{"formula": "MgGaAlSe3Te", "sg": "P1", "case": "neutral gallium-on-aluminum antisite, 35 atoms per supercell, pure elements as reference", "xc": "TPSS", "remark": "doubtful: it includes the strain energy of another functional's geometry", "E_form [eV]": 0.63}
{"formula": "TaW2Mo", "sg": "Fm-3m", "case": "neutral vacancy on the tungsten sublattice, cell size N_atoms = 32", "xc": "AM05", "density of states within about 0.4 eV of the Fermi energy [states/eV per atom]": 0.573}
{"formula": "delafossite copper(I) aluminate", "sg": "R-3m", "case": "(11-20) slab, thickness t = 7.1 Å", "xc": "HSE", "theoretical Eg^dir [eV]": 2.959}
{"formula": "SrTaF7", "sg": "P21/m", "case": "selenium-on-fluorine substitution (site 3 of 5), on 1 of 28 sublattice sites", "xc": "GGA-PBEsol", "theoretical maximum gap around the Fermi energy [eV]": 1.969, "theoretical highest occupied to lowest unoccupied eigenvalue gap [eV]": 0.967}
{"formula": "Ca2Cu3InGa4", "sg": "P-4m2", "case": "neutral indium-on-calcium antisite, cell size N_atoms = 30", "xc": "GGA-PBEsol", "density of states within about 0.4 eV of the Fermi energy [states/eV per atom]": 0.407}
{"formula": "Ta7V6", "sg": "R-3m", "xc": "HSE", "remark": "doubtful: it includes the strain energy of another functional's geometry", "ΔHf [eV/atom]": -0.10}
{"formula": "TiNb8", "sg": "I4/mmm", "case": "Ta substituting for Nb (next to 6 Nb and 2 Ti), 1 in 24", "xc": "HSE", "ΔE_sub [eV]": -0.03}
{"formula": "Pb4SSeTe2", "sg": "R-3m", "case": "neutral Pb vacancy (next to 3 Se and 3 Te), 32-atom cell, from the pure elements", "xc": "AM05", "remark": "doubtful: it includes the strain energy of another functional's geometry", "E_form [eV]": 2.41}